Crystal & Case & Method & Cl-Cl distance [Å] \\
\hline
gaseous Cl2⁺ & doublet, cation of: chlorine & ωB97X-D3(BJ) & 1.878 \\